Relaxed structures from a DFT study of these cases:
- an N vacancy with added H near the interface of Si3N4 on the polar faces of GaN
- an N vacancy near the interface of Si3N4 on the polar faces of GaN

They can include metastable forms and reference structures, such as a clean host or a free molecule. Learned potentials proposed many of the starting structures, and made any amorphous part.

A periodic cell (Ga75H22N145Si50, charge +2), relaxed in HSE06:
292
Lattice="11.4786 0 0 -0.4415 11.4701 0 -0.2932 -0.2245 23.9293" pbc="T T T"
H 7.173 10.338 0.036
N 10.153 1.229 0.47
N 0.029 6.623 0.538
N 9.179 4.404 0.69
N 6.115 4.981 0.749
N 6.982 1.972 0.824
N 3.837 2.714 0.841
N 0.759 3.56 0.842
N 2.156 8.864 0.841
N 10.526 9.638 0.792
N 4.3 11.098 0.79
N 1.677 0.437 0.867
N 3.046 5.78 0.879
N 8.293 7.359 0.922
N 5.251 8.083 0.897
N 7.398 10.41 1.016
Ga 8.723 2.509 1.264
Ga 10.122 7.839 1.342
Ga 9.213 10.967 1.322
Ga 0.397 1.683 1.377
Ga 5.682 3.182 1.416
Ga 10.947 4.875 1.414
Ga 7.831 5.565 1.446
Ga 4.742 6.266 1.41
Ga 1.774 7.035 1.367
Ga 0.827 10.186 1.394
Ga 6.519 0.284 1.47
Ga 3.365 0.906 1.462
Ga 2.577 4.088 1.465
Ga 3.906 9.343 1.497
Ga 6.985 8.617 1.556
N 0.335 1.756 3.349
N 8.775 2.523 3.275
N 10.949 4.846 3.335
N 10.085 7.854 3.307
N 9.195 10.949 3.298
N 6.511 0.212 3.419
N 3.457 0.963 3.415
N 5.633 3.278 3.377
N 2.554 4.015 3.41
N 7.852 5.561 3.371
N 4.797 6.33 3.385
N 1.674 7.101 3.351
N 3.891 9.378 3.417
N 0.793 10.135 3.37
N 6.981 8.623 3.461
Ga 1.662 0.464 3.978
Ga 10.064 1.251 3.978
Ga 6.992 2.015 3.955
Ga 3.882 2.751 4.027
Ga 0.783 3.531 3.987
Ga 9.191 4.287 3.975
Ga 6.082 5.048 4.018
Ga 3.007 5.822 3.975
Ga -0.07 6.615 4.006
Ga 8.327 7.345 4.005
Ga 2.103 8.871 4.011
Ga 10.504 9.655 3.962
Ga 7.431 10.435 4
Ga 5.209 8.094 4.054
Ga 4.322 11.169 4.057
N 10.053 1.249 5.941
N 6.977 2.013 5.934
N 0.782 3.546 5.946
N 9.186 4.303 5.933
N 10.488 9.663 5.925
N 1.66 0.482 5.965
N 3.874 2.768 5.99
N 6.085 5.058 5.967
N 2.997 5.831 5.95
N -0.091 6.605 5.957
N 8.306 7.362 5.952
N 5.197 8.113 5.995
N 2.105 8.891 5.964
N 7.416 10.428 5.955
N 4.313 11.178 6.01
Ga 6.535 0.233 6.577
Ga 3.423 0.99 6.6
Ga 0.337 1.769 6.571
Ga 8.731 2.524 6.571
Ga 5.65 3.273 6.581
Ga 2.546 4.057 6.584
Ga 10.949 4.819 6.58
Ga 7.852 5.576 6.56
Ga 4.754 6.323 6.605
Ga 1.683 7.107 6.587
Ga 10.066 7.887 6.575
Ga 6.971 8.641 6.572
Ga 3.865 9.383 6.598
Ga 0.773 10.16 6.574
Ga 9.175 10.936 6.576
N 0.329 1.787 8.544
N 8.718 2.539 8.534
N 5.641 3.276 8.549
N 10.959 4.832 8.542
N 7.84 5.592 8.506
N 1.683 7.125 8.542
N 10.058 7.908 8.527
N 6.951 8.65 8.528
N 9.155 10.949 8.538
N 6.517 0.23 8.552
N 3.421 1 8.599
N 2.543 4.065 8.56
N 4.752 6.319 8.568
N 3.854 9.377 8.552
N 0.762 10.162 8.55
Ga 1.615 0.48 9.124
Ga 10.041 1.263 9.148
Ga 9.174 4.341 9.118
Ga -0.086 6.639 9.136
Ga 8.29 7.376 9.119
Ga 4.315 11.144 9.121
Ga 6.962 2.012 9.176
Ga 3.874 2.82 9.161
Ga 0.795 3.558 9.213
Ga 6.097 5.055 9.167
Ga 2.975 5.846 9.213
Ga 5.193 8.109 9.16
Ga 2.091 8.898 9.206
Ga 10.466 9.687 9.189
Ga 7.396 10.421 9.167
N 8.291 7.398 11.044
N 1.619 0.495 11.107
N 10.03 1.279 11.103
N 9.179 4.385 11.052
N 6.1 5.013 11.134
N -0.079 6.687 11.071
N 5.183 8.094 11.119
N 7.355 10.425 11.15
N 4.256 11.113 11.116
N 6.968 1.997 11.158
N 3.866 2.79 11.193
N 0.801 3.575 11.224
N 2.961 5.856 11.176
N 2.075 8.925 11.192
N 10.423 9.749 11.179
Ga 3.402 0.975 11.367
Ga 10.943 4.919 11.643
Ga 6.448 0.207 11.736
Ga 8.755 2.609 11.665
Ga 7.843 5.647 11.73
Ga 4.759 6.288 11.733
Ga 10.041 7.921 11.716
Ga 6.955 8.611 11.718
Ga 0.305 1.774 11.782
Ga 5.654 3.244 11.789
Ga 1.644 7.139 11.85
Ga 3.859 9.311 11.798
Ga 0.728 10.198 11.793
Ga 9.07 11.026 11.763
Ga 2.558 4.106 11.938
H 0.303 1.498 13.339
H 0.64 10.302 13.412
N 9.02 2.967 13.522
N 6.085 0.082 13.584
N 10.855 5.221 13.605
N 8.112 5.777 13.647
N 4.974 6.135 13.633
N 9.99 7.839 13.626
N 6.968 8.292 13.617
N 2.941 4.255 13.816
N 1.383 7.291 13.78
N 9.032 -0.001 13.886
N 5.598 3.145 13.898
N 3.983 8.752 13.851
H 0.049 4.556 13.999
H 6.564 3.444 14.079
Si 9.207 4.589 14.082
Si 8.402 7.425 14.167
Si 5.474 7.635 14.238
H 4.242 9.674 14.23
H 1.901 0.983 14.281
Si -0.217 6.88 14.284
H 9.343 10.937 14.343
Si 4.543 4.663 14.378
H 0.45 2.566 14.455
Si 8.868 1.718 14.638
Si 6.977 11.162 14.616
Si 5.749 1.395 14.7
Si 2.369 8.329 14.747
N 2.373 0.365 14.924
N 0.609 3.229 15.213
Si 1.195 10.334 15.227
N 7.36 1.379 15.3
Si 2.213 3.836 15.303
N 9.282 4.315 15.738
N -0.501 10.687 15.745
N 3.451 2.672 15.819
N 10.026 1.812 15.931
N 5.747 7.64 15.935
N 8.526 7.861 15.875
N 4.893 0.473 16.015
N -0.347 6.788 16.031
N 6.696 10.173 15.953
N 4.696 4.824 16.098
Si 3.251 1.063 16.228
Si 10.66 3.418 16.195
H 9.124 5.089 16.369
N 1.956 5.194 16.408
N 2.868 7.931 16.367
Si 10.959 0.626 16.515
Si 7.1 8.575 16.469
Si 9.866 7.589 16.924
Si 4.569 3.329 16.995
Si 4.481 7.865 17.005
N 1.547 10.177 17.04
Si 5.417 10.842 16.996
H 6.515 2.119 17.141
Si 3.451 5.378 17.228
Si 0.515 5.721 17.175
Si -0.088 10.184 17.408
N 11.093 4.169 17.633
N 4.377 9.534 17.572
Si 2.662 9.145 17.726
N 2.543 1.324 17.785
N 5.749 2.389 17.756
H 6.869 6.026 17.84
N 10.446 8.926 17.938
N -0.169 0.264 18.106
N 9.453 6.427 18.103
N 6.922 0.122 18.238
N 3.495 3.961 18.187
N 4.159 6.62 18.166
N 7.138 8.753 18.183
H 2.201 0.522 18.288
N 0.654 6.709 18.607
Si 7.979 5.968 18.806
H 8.69 2.123 18.906
Si 2.694 2.659 18.889
Si 7.404 10.334 18.942
Si 10.086 3.853 19.078
Si 5.9 1.272 19.188
N 9.673 2.165 19.151
N 8.393 4.4 19.354
Si 10.619 6.477 19.401
N 2.177 8.799 19.397
Si 10.342 0.648 19.566
N 9.011 10.618 19.555
Si 10.162 9.264 19.651
Si 6.538 8.089 19.751
Si 4.328 6.224 19.877
N 5.007 -0.136 19.96
N 3.926 2.196 19.995
N 1.372 2.973 19.979
Si 1.65 7.213 19.973
N 10.981 4.933 20.083
N 5.464 4.851 20.188
N 2.608 5.809 20.296
N 7.538 6.823 20.257
N 9.932 7.746 20.321
N 4.935 7.884 20.313
N 6.449 2.443 20.4
N 6.667 9.712 20.357
N 2.173 0.289 20.485
Si 7.134 4.028 20.458
Si 1.178 4.609 20.628
N 0.023 9.86 20.598
Si 1.766 10.028 20.619
Si 4.925 3.306 20.746
Si 3.81 0.681 20.795
Si 4.819 9.698 20.841
Si 1.169 1.562 21.074
H -0.342 10.65 21.141
N 11.025 0.894 21.202
Si 8.728 7.341 21.482
H 0.187 8.183 21.505
N 0.726 7.321 21.555
N 3.171 9.867 21.708
Si 7.297 10.058 21.952
N 8.399 0.254 22.156
N 7.37 4.295 22.186
N 0.799 4.793 22.329
N 8.236 8.707 22.337
H 7.58 0.807 22.428
N 4.504 3.603 22.385
N 9.572 5.992 22.353
N 5.559 10.132 22.431
N 4.093 0.928 22.464
N 10.127 3.01 22.534
H 5.465 6.094 22.541
Si 9.816 1.241 22.564
N 1.69 2.272 22.551
Si -0.145 6.199 22.652
Si 8.975 4.378 22.849
Si 5.775 4.703 22.927
Si 4.078 10.824 22.978
Si 3.433 2.385 23.055
Si 0.386 3.325 23.052
H 10.16 9.395 23.702
H 7.948 7.304 23.843
H 4.994 7.914 23.809
H 1.923 8.642 23.751

A periodic cell (Ga75H22N145Si50, charge +2), relaxed in HSE06:
292
Lattice="11.4786 0 0 -0.4415 11.4701 0 -0.2932 -0.2245 23.9293" pbc="T T T"
H 7.193 10.324 0.029
N 10.158 1.225 0.443
N 0.024 6.622 0.543
N 9.18 4.399 0.686
N 6.985 1.969 0.815
N 3.833 2.714 0.842
N 0.755 3.559 0.837
N 6.117 4.981 0.755
N 2.158 8.861 0.841
N 10.531 9.634 0.79
N 4.302 11.095 0.792
N 1.68 0.433 0.869
N 3.046 5.78 0.882
N 8.295 7.356 0.925
N 5.253 8.081 0.898
N 7.405 10.407 1.012
Ga 8.731 2.499 1.245
Ga 10.123 7.839 1.344
Ga 9.22 10.97 1.309
Ga 0.394 1.679 1.362
Ga 5.684 3.177 1.409
Ga 10.945 4.872 1.412
Ga 7.835 5.56 1.446
Ga 4.743 6.265 1.411
Ga 1.774 7.034 1.365
Ga 0.83 10.183 1.393
Ga 6.524 0.28 1.459
Ga 3.368 0.904 1.46
Ga 2.574 4.086 1.46
Ga 3.907 9.341 1.496
Ga 6.988 8.617 1.554
N 0.34 1.754 3.341
N 8.78 2.518 3.268
N 10.953 4.843 3.334
N 10.09 7.854 3.311
N 9.202 10.946 3.295
N 6.519 0.21 3.409
N 3.462 0.961 3.412
N 5.64 3.274 3.371
N 2.557 4.013 3.406
N 7.859 5.558 3.371
N 4.802 6.327 3.386
N 1.679 7.101 3.355
N 3.895 9.374 3.417
N 0.799 10.132 3.373
N 6.986 8.622 3.46
Ga 1.667 0.464 3.971
Ga 10.07 1.25 3.971
Ga 6.998 2.011 3.95
Ga 3.888 2.751 4.019
Ga 0.789 3.526 3.982
Ga 9.195 4.281 3.97
Ga 6.088 5.043 4.014
Ga 3.012 5.817 3.97
Ga -0.066 6.611 4.002
Ga 8.331 7.342 4
Ga 2.108 8.871 4.015
Ga 10.511 9.656 3.962
Ga 7.436 10.435 3.994
Ga 4.331 11.168 4.047
Ga 5.215 8.092 4.05
N 10.064 1.25 5.939
N 6.984 2.009 5.934
N 0.792 3.542 5.943
N 9.195 4.298 5.931
N 3.006 5.825 5.948
N 8.315 7.358 5.948
N 10.501 9.664 5.936
N 1.669 0.48 5.962
N 3.885 2.769 5.976
N 6.093 5.053 5.964
N -0.083 6.6 5.956
N 5.206 8.111 5.991
N 2.112 8.893 5.978
N 7.422 10.429 5.953
N 4.326 11.177 5.995
Ga 6.536 0.231 6.584
Ga 3.44 0.99 6.588
Ga 0.348 1.767 6.571
Ga 8.738 2.52 6.568
Ga 5.654 3.268 6.584
Ga 2.559 4.047 6.586
Ga 10.958 4.811 6.574
Ga 7.86 5.571 6.553
Ga 4.765 6.319 6.595
Ga 1.692 7.097 6.574
Ga 10.073 7.881 6.563
Ga 6.981 8.639 6.563
Ga 3.884 9.392 6.591
Ga 0.785 10.17 6.581
Ga 9.18 10.94 6.563
N 0.345 1.788 8.548
N 8.73 2.533 8.534
N 10.969 4.827 8.54
N 7.851 5.586 8.501
N 1.694 7.109 8.538
N 10.068 7.901 8.523
N 6.968 8.648 8.521
N 3.879 9.388 8.545
N 9.161 10.952 8.53
N 6.515 0.226 8.566
N 3.447 1.002 8.555
N 5.645 3.269 8.55
N 2.559 4.05 8.561
N 4.766 6.318 8.557
N 0.78 10.178 8.6
Ga 1.682 0.536 9.139
Ga 10.058 1.262 9.149
Ga 9.183 4.335 9.115
Ga -0.081 6.628 9.123
Ga 8.294 7.367 9.112
Ga 5.209 8.109 9.149
Ga 2.135 8.878 9.144
Ga 10.452 9.682 9.143
Ga 6.97 2.012 9.168
Ga 3.88 2.786 9.204
Ga 0.81 3.559 9.217
Ga 6.105 5.047 9.158
Ga 3 5.826 9.197
Ga 7.402 10.42 9.157
Ga 4.294 11.164 9.176
N 9.191 4.382 11.05
N 8.308 7.394 11.039
N 1.679 0.534 11.126
N 10.043 1.272 11.099
N 6.119 5.013 11.124
N -0.076 6.681 11.068
N 5.205 8.088 11.094
N 7.385 10.421 11.146
N 4.257 11.111 11.139
N 6.975 1.994 11.17
N 3.873 2.789 11.18
N 0.816 3.577 11.231
N 2.981 5.86 11.169
N 2.099 8.912 11.177
N 10.434 9.748 11.198
Ga 0.766 10.22 11.382
Ga 10.951 4.903 11.65
Ga 6.458 0.201 11.653
Ga 8.769 2.604 11.665
Ga 7.853 5.639 11.731
Ga 4.788 6.295 11.734
Ga 10.045 7.908 11.713
Ga 6.966 8.606 11.707
Ga 3.444 0.99 11.827
Ga 0.317 1.772 11.81
Ga 5.643 3.25 11.768
Ga 1.657 7.132 11.756
Ga 3.895 9.297 11.841
Ga 9.077 11.041 11.796
Ga 2.593 4.091 11.923
H 0.258 1.501 13.346
H 3.572 1.015 13.409
N 9.019 2.952 13.512
N 6.089 0.027 13.602
N 10.851 5.223 13.613
N 8.128 5.777 13.649
N 5.054 6.138 13.622
N 9.994 7.849 13.623
N 6.97 8.318 13.605
H 4.929 10.771 13.677
N 2.938 4.393 13.822
N 1.438 7.22 13.822
N 3.996 8.722 13.758
N 9.055 -0.035 13.902
N 5.588 3.146 13.909
H 0.031 4.548 14.034
H 1.942 6.336 14.039
H 6.561 3.432 14.076
Si 9.194 4.563 14.09
Si 8.379 7.431 14.163
Si 5.427 7.704 14.204
Si -0.292 6.857 14.321
H 0.527 2.617 14.433
Si 4.572 4.71 14.383
H 9.363 10.904 14.391
Si 5.679 1.433 14.71
Si 8.949 1.701 14.655
Si 2.542 8.476 14.683
Si 7.032 11.162 14.672
N 7.354 1.373 15.211
N 0.623 3.336 15.152
Si 2.221 3.891 15.295
N 1.691 0.596 15.421
Si 1.119 10.337 15.383
N 10.844 10.47 15.648
N 9.265 4.23 15.74
N 10.229 1.734 15.814
N 3.423 2.713 15.809
N 4.745 0.469 15.928
N 5.713 7.662 15.912
N 8.485 7.85 15.867
N -0.392 6.775 16.041
N 6.631 10.177 15.956
N 4.698 4.845 16.107
Si 0.024 0.668 16.175
Si 10.686 3.368 16.174
Si 3.092 1.145 16.261
N 2.869 7.956 16.301
H 9.083 4.978 16.396
N 1.957 5.248 16.401
Si 7.061 8.574 16.463
Si 9.801 7.563 16.935
Si 4.549 3.348 16.991
Si 4.457 7.903 16.983
Si 5.32 10.852 16.975
N 1.363 9.973 17.085
H 6.506 2.132 17.154
Si 3.448 5.405 17.233
Si 0.499 5.718 17.183
Si -0.315 10.135 17.341
N -0.374 4.167 17.605
N 4.298 9.561 17.574
N 5.706 2.373 17.734
Si 2.589 9.099 17.75
H 6.841 6.017 17.848
N -0.129 0.275 17.932
N 2.578 1.352 17.875
N 10.304 8.88 17.965
N 9.424 6.386 18.104
N 6.854 0.125 18.203
N 3.487 3.984 18.188
N 4.122 6.666 18.16
N 7.096 8.758 18.17
H 2.091 0.579 18.305
N 0.631 6.726 18.604
Si 7.949 5.956 18.817
Si 2.702 2.693 18.933
Si 7.383 10.356 18.905
H 8.675 2.136 18.987
Si 10.082 3.861 19.043
N 9.683 2.184 19.062
Si 5.866 1.273 19.189
Si 10.398 0.661 19.376
N 8.38 4.394 19.362
Si 10.593 6.483 19.397
N 2.175 8.781 19.436
N 9.004 10.66 19.488
Si 6.527 8.106 19.746
Si 10.118 9.271 19.666
Si 4.31 6.244 19.878
N 4.991 -0.126 19.971
N 3.923 2.212 20.029
N 1.367 2.994 19.988
Si 1.625 7.214 19.991
N 10.968 4.938 20.067
N 5.45 4.864 20.188
N 2.591 5.815 20.297
N 7.517 6.83 20.256
N 9.912 7.743 20.333
N 4.926 7.899 20.314
N 6.667 9.733 20.337
N 6.44 2.449 20.388
N 2.159 0.29 20.499
Si 7.129 4.026 20.461
Si 1.157 4.618 20.631
N -0.008 9.867 20.596
Si 1.739 10.03 20.628
Si 3.792 0.685 20.808
Si 4.924 3.321 20.764
Si 4.802 9.707 20.839
N 11.007 0.912 21.118
Si 1.146 1.566 21.062
H -0.365 10.698 21.087
Si 8.708 7.34 21.485
H 0.165 8.188 21.514
N 0.706 7.326 21.569
N 3.156 9.873 21.715
Si 7.284 10.069 21.937
N 8.387 0.256 22.148
N 7.361 4.292 22.189
N 0.781 4.799 22.33
N 8.218 8.714 22.33
N 4.501 3.61 22.4
N 9.556 5.992 22.36
N 5.551 10.135 22.424
H 7.582 0.802 22.47
N 4.085 0.931 22.475
Si 9.818 1.235 22.501
N 1.675 2.27 22.547
N 10.121 3.008 22.52
H 5.467 6.1 22.55
Si -0.162 6.202 22.658
Si 8.97 4.372 22.845
Si 5.773 4.708 22.936
Si 0.376 3.324 23.046
Si 4.07 10.824 22.978
Si 3.422 2.387 23.056
H 10.172 9.393 23.701
H 7.951 7.3 23.846
H 4.996 7.913 23.81
H 1.924 8.641 23.751

A periodic cell (Ga75H22N145Si50, charge +1, net moment 1 μB), relaxed in HSE06:
292
Lattice="11.4786 0 0 -0.4415 11.4701 0 -0.2932 -0.2245 23.9293" pbc="T T T"
H 7.195 10.328 0.03
N 10.162 1.226 0.444
N 0.033 6.624 0.54
N 9.186 4.4 0.685
N 6.99 1.969 0.814
N 3.84 2.714 0.841
N 0.763 3.561 0.836
N 6.127 4.981 0.754
N 2.163 8.863 0.84
N 10.535 9.636 0.789
N 4.309 11.092 0.79
N 1.684 0.435 0.861
N 3.053 5.781 0.876
N 8.301 7.359 0.924
N 5.26 8.082 0.898
N 7.409 10.408 1.012
Ga 8.734 2.502 1.254
Ga 10.13 7.841 1.349
Ga 9.224 10.971 1.316
Ga 0.4 1.68 1.367
Ga 5.69 3.179 1.414
Ga 10.952 4.874 1.415
Ga 4.749 6.265 1.415
Ga 1.78 7.035 1.369
Ga 0.835 10.185 1.395
Ga 6.529 0.281 1.466
Ga 3.372 0.904 1.461
Ga 2.581 4.089 1.464
Ga 7.842 5.564 1.45
Ga 3.913 9.34 1.5
Ga 6.994 8.618 1.56
N 0.342 1.759 3.339
N 8.784 2.524 3.269
N 10.956 4.849 3.334
N 10.093 7.859 3.311
N 9.204 10.952 3.295
N 6.522 0.215 3.412
N 3.465 0.965 3.409
N 5.644 3.28 3.371
N 2.56 4.019 3.406
N 7.862 5.564 3.373
N 4.804 6.333 3.386
N 1.681 7.105 3.352
N 3.899 9.379 3.417
N 0.801 10.137 3.367
N 6.989 8.627 3.464
Ga 1.669 0.468 3.978
Ga 10.074 1.255 3.981
Ga 7.001 2.017 3.96
Ga 3.89 2.755 4.025
Ga 0.792 3.531 3.991
Ga 9.199 4.287 3.978
Ga 6.09 5.049 4.022
Ga 3.014 5.825 3.981
Ga -0.063 6.618 4.011
Ga 8.336 7.348 4.013
Ga 2.11 8.877 4.02
Ga 10.513 9.661 3.97
Ga 7.44 10.44 4.005
Ga 5.217 8.098 4.061
Ga 4.332 11.172 4.056
N 10.065 1.255 5.941
N 6.987 2.018 5.934
N 0.791 3.551 5.946
N 9.195 4.306 5.934
N 10.5 9.672 5.931
N 1.666 0.489 5.953
N 3.884 2.778 5.975
N 6.093 5.064 5.968
N 3.004 5.838 5.952
N -0.083 6.613 5.959
N 8.316 7.368 5.955
N 5.205 8.121 5.998
N 2.112 8.902 5.969
N 7.426 10.437 5.957
N 4.323 11.184 5.998
Ga 6.538 0.238 6.591
Ga 3.431 0.999 6.598
Ga 0.351 1.772 6.587
Ga 8.742 2.526 6.58
Ga 5.654 3.276 6.592
Ga 2.559 4.059 6.594
Ga 10.958 4.824 6.585
Ga 7.861 5.58 6.566
Ga 4.763 6.33 6.61
Ga 1.692 7.116 6.594
Ga 10.076 7.898 6.585
Ga 6.98 8.649 6.578
Ga 3.874 9.399 6.611
Ga 0.784 10.178 6.593
Ga 9.185 10.946 6.587
N 8.734 2.541 8.54
N 5.644 3.279 8.549
N 10.964 4.844 8.542
N 7.849 5.599 8.509
N 1.691 7.137 8.546
N 10.068 7.923 8.535
N 6.962 8.659 8.53
N 9.167 10.96 8.546
N 6.517 0.236 8.557
N 3.43 1.014 8.551
N 0.347 1.794 8.552
N 2.558 4.07 8.559
N 4.761 6.331 8.568
N 3.863 9.398 8.558
N 0.775 10.189 8.565
Ga 9.182 4.344 9.127
Ga -0.079 6.649 9.143
Ga 8.298 7.384 9.126
Ga 1.667 0.513 9.18
Ga 10.065 1.271 9.17
Ga 6.969 2.017 9.179
Ga 3.873 2.794 9.204
Ga 0.808 3.569 9.213
Ga 6.101 5.057 9.167
Ga 2.983 5.851 9.215
Ga 5.199 8.126 9.159
Ga 2.1 8.915 9.209
Ga 10.483 9.707 9.205
Ga 7.403 10.434 9.175
Ga 4.29 11.185 9.165
N 1.663 0.533 11.127
N 10.051 1.285 11.131
N 9.186 4.387 11.06
N 6.111 5.026 11.131
N -0.076 6.701 11.076
N 8.299 7.403 11.051
N 5.192 8.105 11.117
N 4.247 11.146 11.11
N 6.976 2.001 11.157
N 3.872 2.803 11.17
N 0.813 3.611 11.214
N 2.967 5.879 11.177
N 2.081 8.942 11.196
N 10.442 9.763 11.201
N 7.376 10.429 11.151
Ga 10.949 4.929 11.648
Ga 6.442 0.201 11.714
Ga 8.76 2.605 11.678
Ga 7.85 5.647 11.735
Ga 4.768 6.299 11.726
Ga 10.047 7.936 11.721
Ga 6.963 8.621 11.719
Ga 3.422 1.003 11.802
Ga 0.344 1.797 11.825
Ga 5.644 3.247 11.764
Ga 1.649 7.16 11.845
Ga 3.875 9.351 11.764
Ga 0.752 10.249 11.779
Ga 9.082 11.034 11.801
Ga 2.587 4.106 11.917
H 3.514 1.017 13.394
H 0.739 10.419 13.427
N 9.003 2.943 13.534
N 6.113 0.04 13.566
N 10.836 5.235 13.607
N 4.989 6.134 13.628
N 9.972 7.842 13.628
N 6.965 8.285 13.618
N 8.105 5.761 13.661
N 2.963 4.282 13.806
N 1.366 7.336 13.784
N 3.992 8.752 13.846
N 9.042 -0.036 13.901
N 5.595 3.132 13.892
H 0.04 4.582 14.005
H 6.567 3.405 14.079
Si 9.195 4.563 14.089
Si 8.391 7.412 14.165
Si 5.472 7.635 14.233
H 4.263 9.676 14.214
H 0.454 2.698 14.331
Si -0.235 6.891 14.285
Si 4.563 4.661 14.364
H 9.336 10.899 14.395
H 1.695 1.063 14.466
Si 5.705 1.361 14.634
Si 6.983 11.151 14.614
Si 8.897 1.684 14.668
Si 2.402 8.34 14.732
N 0.614 3.311 15.135
Si 1.092 10.265 15.249
N 7.339 1.358 15.293
Si 2.218 3.879 15.276
N 1.705 0.601 15.378
N 9.268 4.241 15.744
N 10.852 10.461 15.678
N 10.196 1.734 15.826
N 3.394 2.674 15.834
N 4.751 0.428 15.934
N 5.719 7.631 15.936
N 8.495 7.838 15.876
N 6.638 10.156 15.936
N -0.369 6.78 16.03
N 4.696 4.807 16.093
Si -0.086 0.636 16.231
Si 10.681 3.371 16.162
Si 3.157 1.103 16.317
H 9.115 5.004 16.39
N 1.964 5.211 16.407
N 2.85 7.924 16.357
Si 7.073 8.567 16.459
Si 9.83 7.561 16.922
Si 4.549 3.317 16.984
Si 4.456 7.872 17.004
N 1.441 10.1 17.043
Si 5.35 10.829 16.96
H 6.462 2.056 17.103
Si 3.457 5.376 17.228
Si 0.509 5.715 17.161
Si -0.23 10.128 17.355
N -0.37 4.157 17.598
N 4.324 9.539 17.571
N 5.703 2.333 17.727
Si 2.603 9.13 17.719
H 6.851 6.017 17.844
N -0.13 0.263 17.949
N 2.572 1.318 17.895
N 10.38 8.869 17.967
N 9.437 6.392 18.1
N 6.882 0.104 18.203
N 3.502 3.962 18.193
N 4.153 6.622 18.165
N 7.116 8.747 18.171
H 2.161 0.534 18.375
N 0.645 6.701 18.603
H 8.729 2.108 18.743
Si 7.963 5.953 18.807
Si 2.701 2.686 18.935
Si 7.401 10.337 18.905
Si 10.089 3.852 19.038
N 9.686 2.17 19.073
Si 5.901 1.252 19.176
N 8.385 4.386 19.346
Si 10.395 0.653 19.404
Si 10.604 6.475 19.39
N 2.167 8.789 19.406
N 9.02 10.641 19.492
Si 6.536 8.095 19.742
Si 10.142 9.26 19.659
Si 4.323 6.226 19.877
N 5 -0.125 19.964
N 1.353 2.987 19.979
Si 1.638 7.209 19.971
N 3.895 2.219 20.059
N 10.966 4.928 20.067
N 5.462 4.851 20.192
N 2.601 5.809 20.297
N 7.529 6.821 20.253
N 9.924 7.736 20.329
N 4.934 7.89 20.309
N 6.675 9.722 20.337
N 6.439 2.437 20.38
N 2.167 0.283 20.503
Si 7.139 4.011 20.451
Si 1.158 4.614 20.625
N 0.004 9.861 20.601
Si 1.75 10.024 20.621
Si 3.801 0.683 20.809
Si 4.929 3.31 20.762
Si 4.813 9.701 20.833
N 11.014 0.909 21.123
Si 1.155 1.564 21.062
H -0.356 10.683 21.101
Si 8.719 7.334 21.48
H 0.178 8.182 21.505
N 0.719 7.321 21.558
N 3.168 9.865 21.705
Si 7.293 10.06 21.936
N 8.396 0.248 22.147
N 7.375 4.279 22.181
N 0.788 4.796 22.326
N 8.228 8.706 22.327
N 4.519 3.602 22.403
N 9.566 5.989 22.357
N 5.559 10.129 22.42
H 7.589 0.794 22.464
N 4.093 0.922 22.476
Si 9.822 1.234 22.51
N 1.686 2.271 22.544
N 10.13 3.005 22.521
H 5.485 6.092 22.545
Si -0.152 6.202 22.655
Si 8.98 4.369 22.844
Si 5.788 4.7 22.934
Si 0.385 3.323 23.047
Si 4.079 10.817 22.977
Si 3.434 2.383 23.055
H 10.173 9.394 23.7
H 7.957 7.303 23.846
H 5.004 7.913 23.811
H 1.93 8.641 23.751
